DFT results

compound, case, theory, remark, "core-level Xe 3d5/2 binding energy (from the vacuum level of the adsorbate-free surface, calibrated to one measured line) [eV]"
fluorinated monoclinic HfO2(-111) with a surface F density of 18.3 × 10¹⁴ cm⁻², "Xe atom (bonded to 2 F) of intact adsorbed XeF2, coverage = 0.76/nm2", HSE06 ΔSCF on r²SCAN+rVV10 geometries, "its lab check passed, but had no case like this; the surface is metastable, as it has a lower form; a bond of the surface opens; less sure, as electrons probably drifted into a level that the hole pulls down", 680.10